According to r²SCAN+rVV10, monolayer h-BN on Al(111) has an unrelaxed work of separation W<sub>sep</sub> of 0.278 J/m2, an interface distance d of 3.704 Å, a work function Φ of the contact of 4.146 eV and a change in E<sub>vac</sub> after adding the 2D layer of -0.397 eV. According to r²SCAN+rVV10, Pt<sub>2</sub>Si<sub>3</sub>(0001) [P6<sub>3</sub>/mmc] covered by NiSb(0001) [P6<sub>3</sub>/mmc] has a work of separation of 3.70 J/m2, a shortest interatomic distance across the interface of 2.49 Å and a contact potential difference (CPD) of 0.36 eV. According to r²SCAN+rVV10, InGaAs<sub>2</sub>(100) [P-4m2] [zincblende (110)] covered by Ti(0001) [P6<sub>3</sub>/mmc] has a shortest interatomic distance across the interface of 2.44 Å and an interface dipole Δ of 0.22 eV. According to r²SCAN+rVV10, Ir(111) on PbF2(111) (fluorite structure) has an interface spacing of 2.11 Å. At the r²SCAN with HSE06 band edges level, F-terminated diamond(001) with a ScPd overlayer (remark: this method failed its lab check) shows a Schottky barrier height for electrons of 0.41 eV and a Schottky barrier height for holes of 4.89 eV. According to r²SCAN+rVV10, P-4m2 AlInP2(112) [zincblende (110)] on I-42d ZnGeAs2(110), fit 2 has a work of separation of 1.79 J/m2, a shortest interatomic distance across the interface of 2.33 Å and an interface dipole Δ of -0.11 eV. At the r²SCAN with HSE06 band edges level, a Sb gate on a-HfO<sub>2</sub> (remark: a learned potential made the glass; doubtful) shows a Schottky barrier height for holes of 3.39 eV. According to r²SCAN+rVV10, Cd(0001) on Ta-ended TaN(10−11) (tungsten carbide structure) has a work of separation of 2.37 J/m2, an adhesion work (no more than twice the surface energy of the metal) of 0.92 J/m2, an angle of contact of 0 deg and an interface spacing of 2.47 Å. At the DFT (r2SCAN) level, Ge(001) with a Mo overlayer shows a specific interface energy γ<sub>i</sub> of 1.32 J/m2. According to r²SCAN with HSE06 band edges, crystalline Al3Nb on amorphous HfSiO4 with 2 O/nm² between them (remark: a learned potential made the glass; doubtful) has a Schottky barrier height for holes of 4.923 eV. According to r²SCAN with HSE06 band edges, a crystalline Ag<sub>3</sub>Ni gate on a-ZrO<sub>2</sub> (remark: a learned potential made the glass; doubtful) has a Schottky barrier height for holes of 3.63 eV. According to r²SCAN+rVV10 with HSE06 band edges, a vertical WSeTe/Mo<sub>0.5</sub>W<sub>0.5</sub>Te<sub>2</sub> heterostructure of monolayers (remark: this method failed a lab check: barrier for holes) has a valence band offset of Mo<sub>0.5</sub>W<sub>0.5</sub>Te<sub>2</sub> with respect to WSeTe of -0.218 eV. At the r²SCAN+rVV10 with HSE06 band edges level, XeF<sub>2</sub>(101) [I4/mmm] on top of Te(10-10) [P3<sub>1</sub>21] shows a valence band offset of XeF<sub>2</sub> with respect to Te of -3.45 eV and a conduction band offset of XeF<sub>2</sub> with respect to Te of 0.01 eV. At the r²SCAN+rVV10 level, Fe(110) [Im-3m] covered by SiO<sub>2</sub>(100) [P4<sub>1</sub>2<sub>1</sub>2] (remark: this method missed its lab check) shows a static dielectric constant ε<sub>⊥</sub> of the film perpendicular to its plane of 4.11. At the r²SCAN+rVV10 level, ZnCr<sub>2</sub>O<sub>4</sub>(100) [Fd-3m] covered by BaTiO<sub>3</sub>(100) [P4mm] shows a shortest interatomic distance across the interface of 1.84 Å and an interface dipole Δ of 0.07 eV. According to r²SCAN+rVV10, P4/mcc NbTe4(100) on P42/mnm SnO2(110) has a shortest interatomic distance across the interface of 2.16 Å and an interface dipole Δ of -1.08 eV. According to DFT (r2SCAN), AuCu3 on GaN(10-10) has a specific interface energy γ<sub>i</sub> of 1.79 J/m2. According to r²SCAN with HSE06 band edges, GaN(10-10) with an InP<sub>3</sub> overlayer (remark: this method failed its lab check) has a Schottky barrier height for electrons of 0.48 eV and a Schottky barrier height for holes of 2.67 eV. At the r²SCAN+rVV10 level, BN(110) [F-43m] covered by TaS<sub>2</sub>(0001) [P6<sub>3</sub>/mmc] shows a shortest interatomic distance across the interface of 3.15 Å and an interface dipole Δ of 0.14 eV. According to hybrid DFT (HSE06), interstitial F at the Mo(110)/4H-SiC(0001) interface (1.22×10¹⁴ per cm²) (remark: another sort of site lies lower; the contact is strongly strained; a lone dopant may differ; an idealized interface; the same calculation in r2SCAN failed its lab check on Si and Ge) has an E(interstitial, bulk 4H-SiC) − E(main interface site) of 4.66 eV, an E<sub>rel</sub> of the interface interstitial vs. the main interface site of 0.00 eV and an E(interstitial in Mo interior) − E(main interface site) of 4.84 eV. According to HSE06 with spin–orbit coupling, GaSb/Al0.4375Ga0.5625Sb on Al0.1875Ga0.8125Sb(001) has a conduction band offset of Al<sub>0.4375</sub>Ga<sub>0.5625</sub>Sb with respect to GaSb of 0.347 eV, a valence band offset of GaSb with respect to Al<sub>0.4375</sub>Ga<sub>0.5625</sub>Sb of 0.209 eV, a computed band gap of GaSb of 0.566 eV and a computed band gap of Al<sub>0.4375</sub>Ga<sub>0.5625</sub>Sb of 1.123 eV. At the r²SCAN with HSE06 band edges level, Si(111) with a C<sub>49</sub>-TiSi<sub>2</sub> overlayer, with Ca segregated at the interface (remark: this method failed its lab check) shows a Schottky barrier height for electrons of 0.35 eV and a Schottky barrier height for holes of 0.77 eV. At the r²SCAN+rVV10 with HSE06 band edges level, 1L SnS/Ti<sub>2</sub>CCl<sub>2</sub> (remark: this method failed a lab check: a barrier's change between two contacts, against spectra) shows a Schottky barrier height for electrons of 1.755 eV and a Schottky barrier height for holes of 0.383 eV. At the r²SCAN+rVV10 with HSE06 band edges level, HgCdTe<sub>2</sub>(100) [P-4m2] [zincblende (110)] on top of SrTiN<sub>2</sub>(001) [P4/nmm] shows a valence band offset of HgCdTe<sub>2</sub> with respect to SrTiN<sub>2</sub> of -0.47 eV and a conduction band offset of HgCdTe<sub>2</sub> with respect to SrTiN<sub>2</sub> of -1.95 eV.